DFT results

With r2SCAN+rVV10, we obtain for the etch step (*Si)3SiH + HF(g) + H2O(g) → (*Si)3SiF + H2(g) + H2O(g) (HF replacing H, with H2O as the proton's relay) on Si(111) terminated with one H per outermost Si atom (1.15 nm² cell) an equilibrium length of the newly formed Si-F bond in the optimized product structure of 1.62 Å. Calculations on the etch step (*O)3Si(NH2) + HF(g) → (*O)3SiF + NH3(g) (HF replacing NH2) on α-cristobalite SiO2(101) with 4.9 single silanols per nm² (1.63 nm² cell) with r2SCAN+rVV10 yield a Si–F distance of the newly created bond at the product geometry of 1.58 Å.